DFT results

HSE06 predicts that N3 Y2 Zr1 (P-3m1, no. 164) (8 GPa) has a calculated band gap of 0.00 eV.

PET-OMat-S (machine-learned potential) gives hexagonal InGaO<sub>3</sub> (uniaxially strained by -1.5% along [11-20]) an energy relative to the unstrained cell of 1.451 meV/atom and a uniaxial stress, positive in tension of -2.654 GPa.

PBEsol predicts that Ag1 Ba1 Cd2 Si1 (I4mm, no. 107) has an elastic constant C33 of 94.07 GPa, an elastic constant C44 of 35.33 GPa, a Drude plasma energy (mean over directions) of 4.618 eV, a Drude plasma energy (in the basal plane) of 4.276 eV, a Drude plasma energy (along c) of 5.235 eV and a resistivity times mean free path, ρλ (mean over directions) of 17.40 10⁻¹⁶ Ω m².

r2SCAN predicts that In1 K1 Se2 (I-4m2, no. 119) (lattice parameters set to KInS<sub>2</sub> values) has a mean distance to the nearest neighbour of 2.738 Å and a mean distance from the Se site to its 2 nearest neighbours of 2.555 Å.

rVV10 predicts that Hf1 Se2 Te2 V1 (P2/m, no. 10) has a lowest optical phonon at the zone centre (negative if imaginary) of 66.77 cm⁻¹.

r2SCAN predicts that Ni1 O6 Sr1 Te1 (P312, no. 149) (+1.2% equibiaxial strain in (0001)) has a strain normal to the (0001) plane of -1.109 %.

BLYP predicts that CsRbK2CuAs2 (R3m) has a net moment of 0.14 μB per atom.

r2SCAN predicts that Zr2MnVPt4 (Cmmm) has a density of 13.46 g/cm³, a mean distance to the nearest neighbour of 2.834 Å, a lattice constant a of 5.814 Å, a lattice constant b of 7.844 Å, a lattice constant c of 5.780 Å and a mean distance from the Zr site to its 12 nearest neighbours of 2.857 Å.